Calculated properties

We ran DFT-r2SCAN on a neutral Sn vacancy (VSn) (site 1 of 3) in tetragonal Ba$_{2}$Au$_{3}$Sn$_{4}$Ge (space group P$\bar{4}$m2) (30-atom cell) and found that its average outward relaxation of the first-neighbor shell around the defect is 0.111 Å and its greatest distance moved by any host atom is 0.135 Å.
We ran r2SCAN+rVV10 on I on the Br site (IBr) (site 1 of 4) in orthorhombic MoBr$_{3}$ (space group Pmmn) (1 in 24) and found that its unit cell dimension a is 6.141 Å, its b-axis length is 11.38 Å, its lattice constant c is 6.658 Å, its average distance from the dopant site to its 2 nearest neighbors is 2.738 Å and its change in average atomic volume is 1.286 %.
We ran rVV10 on a neutral interstitial H atom (H$_{\mathrm{i}}$) in trigonal Hf$_{3}$S$_{4}$Te$_{2}$ (space group P$\bar{3}$m1) (36-atom cell, from the pure elements) and found that its E$_{f}$ is 0.92 eV.
When Fe on the Pt site (FePt) (next to 8 Nb and 4 Pt) in monoclinic Nb$_{2}$Pt$_{3}$ (space group C2/m) (1 in 21) is calculated with DFT-PBEsol, the substitution energy E$_{sub}$ is 1.67 eV.
When Ta2VO6 (space group C2/m) is calculated with TM, the max. atomic spin moment m$_{s}$ is 2.592 μ_B.
When Au substituting for Pt (site 3 of 3) in NbV4Pt5 (space group P4/mmm) (20% Au) is calculated with DFT (LDA), the density of states within about 0.4 eV of the Fermi energy is 0.925 states/eV per atom.
When tetragonal ScCoBN (space group P4/nmm) is calculated with HISS, the density of states within about 0.4 eV of the Fermi energy is 0.116 states/eV per atom.
When hexagonal Mo$_{3}$Ru$_{5}$ (11$\bar{2}$0) (space group P$\bar{6}$m2) (5.5 Å film) is calculated with DFT-PBEsol, the surface formation energy is 3.20 J/m2.
When monoclinic Cu$_{2}$ZnIn$_{2}$Se$_{4}$S (space group Cm) is calculated with AM05 (remark: doubtful: it includes the strain energy of another functional's geometry), the ΔH$_{f}$ is -0.42 eV per atom.
When Ni on the Pt site (NiPt) (4-fold site) in orthorhombic Ba$_{2}$Pt$_{3}$CuGe$_{4}$ (space group C222) (1 in 9) is calculated with DFT-r2SCAN, the substitution energy E$_{sub}$ is 1.03 eV.
We ran PET-MAD-S 1.6 (machine-learned potential) on orthorhombic Zr$_{2}$PtSi$_{2}$ (100) (space group Immm) (7.6 Å film) and found that its surface formation energy is 2.37 J/m2.
We ran rVV10 on Sb12P2Se14Te7 (space group R3) (far pair) and found that its E$_{int}$ of the pair (< 0 for attraction) is 0.174 eV.
We ran OFR2 on Cr on the Cu site (CrCu) in delafossite CuGaO$_{2}$ (14.3% Cr) and found that its net spin magnetic moment per cell is 4.97 μ_B and its max. atomic spin moment m$_{s}$ is 3.940 μ_B.
When Ti3Mo3Al2 (space group R32) is calculated with SevenNet-0 (machine-learned potential), the ΔH$_{f}$ is -0.44 eV per atom.
We ran DFT-r2SCAN on orthorhombic Zr$_{2}$CoGe (space group Pmc2$_{1}$) and found that its density of states within about 0.4 eV of the Fermi energy is 0.783 states/eV per atom.
We ran DFT-r2SCAN on orthorhombic Sr$_{3}$Rh$_{8}$B$_{6}$ (space group Fmmm) and found that its density of states within about 0.4 eV of the Fermi energy is 0.261 states/eV per atom.
When monoclinic BaSn$_{5}$Te$_{6}$ (space group C2/m) is calculated with DFT-PBEsol, the ΔH$_{f}$ is -0.50 eV per atom.
We ran HSEsol on a neutral Mo vacancy in a sheet of WMoS4 (24-atom cell) and found that its electron affinity is 5.61 eV.
When In on the Zn site (InZn) (next to 4 Ta and 8 Zn) in tetragonal TaCuZn$_{2}$ (space group P4mm) (1 in 16) is calculated with DFT-PBEsol, the substitution energy E$_{sub}$ is 0.48 eV.
We ran DFT-r2SCAN on S on the Cl site (SCl) in tetragonal Rb$_{2}$ZrClBr$_{5}$ (space group I4mm) (1 in 4) (remark: doubtful: the cell's symmetry or starting geometry may have kept it from a lower structure) and found that its substitution energy E$_{sub}$ is 3.11 eV.
We ran HISS on a neutral Y vacancy (VY) (next to 2 Bi, 1 Si and 3 Te) in rhombohedral Y$_{8}$SiBi$_{3}$Te$_{4}$ (space group R$\bar{3}$m) (32-atom cell) and found that its density of states within about 0.4 eV of the Fermi energy is 0.219 states/eV per atom.
We ran DFT-PBEsol on Ga on the Si site (GaSi) in trigonal TiSiC$_{2}$ (space group P3m1) (1 in 9) (remark: doubtful: it relaxed to a cell whose proportions differ from the given one's by over 8%) and found that its substitution energy E$_{sub}$ is 2.08 eV.
We ran optB88-vdW on tetragonal CaIrNiP$_{2}$ (100) (space group I$\bar{4}$m2) (9.9 Å film) and found that its density of states within about 0.2 eV of the Fermi energy is 0.547 states/eV per atom.
We ran DFT-HSE06 on C substituting for B in Mg2TiIr5B2 (space group P4/mbm) (1 in 8) and found that its density of states within about 0.4 eV of the Fermi energy is 0.144 states/eV per atom.
When a neutral In vacancy (VIn) (next to 5 Pd and 3 Pt) in rhombohedral PtPd$_{3}$In$_{4}$ (space group R$\bar{3}$m) (32-atom cell) is calculated with DFT-r2SCAN, the density of states within about 0.4 eV of the Fermi energy is 0.339 states/eV per atom.
When hexagonal Ti$_{4}$SnC$_{2}$Se (space group P$\bar{6}$m2) is calculated with DFT-PBEsol, the V/N is 13.8 Å3/atom.
We ran DFT-HSE06 on Co on the Al site (CoAl) in Cu2Sb-type MnAlGe (12.5% Co) and found that its density of states within about 0.4 eV of the Fermi energy is 0.259 states/eV per atom, its spin polarization near the Fermi level is -10.83 %, its net spin magnetic moment per cell is 30.55 μ_B and its max. atomic spin moment m$_{s}$ is 3.877 μ_B.
We ran DFT-PBEsol on a (0001) slab of NbNi$_{3}$ (about 13 Å thick, with V for the outermost Nb) and found that its magnetization M is 0.07 μB per atom.
We ran DFT-r2SCAN on monoclinic ScHf$_{2}$Zr$_{3}$N$_{6}$ (space group C2/m) and found that its V/N is 11.8 Å3/atom.
We ran DFT-r2SCAN on a neutral Cu vacancy (VCu) (6-fold site) in monoclinic Y$_{3}$Cu$_{7}$Zn$_{2}$ (space group C2/m) (36-atom cell) and found that its density of states within about 0.4 eV of the Fermi energy is 0.546 states/eV per atom.
In experiments on bulk SiTe (amorphous), the optical gap is 1.24 eV (mobility edge to mobility edge transition, pump-probe reflectivity). We ran DFT-HSE06 on a 2D slab of rhombohedral SiTe (space group R$\bar{3}$m) (3 layers) and found that its calculated E$_{gap}$ is 0.00 eV.
When orthorhombic TaNbAu$_{2}$ (space group Cmm2) is calculated with PBEsol+DMFT, the largest persistent d-electron local moment in the paramagnet is 0.121 μ_B, the largest instantaneous d-shell magnetic moment is 1.741 μ_B and the m*/m$_{band}$ is 1.046.